Simulation summary

Crystal  Space group  System  experiment  Method  Result
copper zinc vanadium oxide CuZnVO₄  R3  -  -  r²SCAN+U  calculated min. direct gap 1.51 eV
WTaPS  Pmm2  (001)-oriented surface  -  r2SCAN  E_surf 0.86 J m-2
Ga2(SeO4)3  R-3  -  Ga2(SeO4)3 (phase not stated): formation enthalpy -1908.4 kJ/mol, or -1.1635 eV/atom (single crystal, 298 K, solution calorimetry)  HSE06  enthalpy of formation -0.96 eV/atom
barium cadmium phosphide BaCd₂P₂  P3̄m1  temperature: 300  -  Boltzmann equation in PET-MAD, on a structure that the potential relaxed and DFT didn't  average κL at room temperature (MLIP, BTE) 5.62 W/mK; κL along the highest-κL direction (BTE, MLIP, 300 K) 5.98 W/mK; LTC in the most thermally resistive direction at room temperature from the phonon Boltzmann equation with MLIP force constants 4.90 W/mK; ratio of largest to smallest principal lattice thermal conductivity at room temperature from the phonon Boltzmann equation with a machine-learnt potential 1.22; κL,avg (300 K, isotopically pure, BTE, MLIP) 5.88 W/mK; phonon ⟨Γ/ω⟩ at room temperature (MLIP, BTE) 1.11 %
α-PbO2-type MnF₂  -  -  density 3.99 g/cm³ (orthorhombic high-pressure phase (II), X-ray density, X-ray diffraction); MnF2 (rutile, P42/mnm): band gap 9.0 eV  HSE06  calculated min. direct gap 5.02 eV; mass per unit volume 3.94 g/cm³; decomposition energy (negative if stable) -232 meV atom⁻¹
actinium lead germanide Ac₅Pb₃Ge  P6₃/mcm  -  -  r2SCAN  atomic volume 37.3 Å³/atom
Hf₂Ni₃LaCsTe₆  P31m  -  -  r2SCAN  atomic volume 35.3 Å³/atom
Nb4Ga2C  Fd-3m  -  -  r2SCAN  magnetization M 0.00 Bohr magnetons per atom
SnSiO₄  Cmcm  -  -  DD-r²SCANH with spin-orbit coupling  calculated band gap Eg 5.41 eV
indium gallium nitride InGa₅N₆  R3  -  -  Boltzmann equation in the hybrid HSE06  relative coherence contribution to the lattice thermal conductivity at room temperature (BTE, HSE06) 0.13 %; κL,max/κL,min at room temperature (HSE06, BTE) 1.06; HSE06 Boltzmann-transport lattice thermal conductivity κl along the poorest-conducting direction at room temperature 84.09 W/mK; mean frequency-normalised phonon linewidth at room temperature from HSE06 Boltzmann transport 0.24 %; Tr(κph)/3 at room temperature at the HSE06 level 87.4 W/mK
manganese cobalt germanide Mn₆Co₅Ge  Cmmm  -  -  r2SCAN  shear modulus G 100 GPa; Young modulus 227 GPa
OF₇P  Pm  -  -  r²SCAN+rVV10  magnetization M 0.00 Bohr magnetons per atom
omega-Zr  P6/mmm  (202̄1)-oriented surface  Zr (α, P63/mmc): work function 4.05 eV  r²SCAN+D4  E_vac − EF 3.19 eV
Zn4Se3S  P-43m  (110) surface  -  r2SCAN  E_surf 0.45 J m-2
Ba2ZrNbO6  Fm-3m  -  -  r2SCAN  mass per unit volume 6.44 g/cm³; decomposition energy (negative if stable) 19 meV atom⁻¹; cohesive energy 6.66 eV/atom; electronic density of states at the Fermi level N(EF) 0.23 per eV per atom
thallium lead fluoride TlPbF₃  R3m  (112̄0)-oriented surface  -  r²SCAN+rVV10  E_surf 0.23 J m-2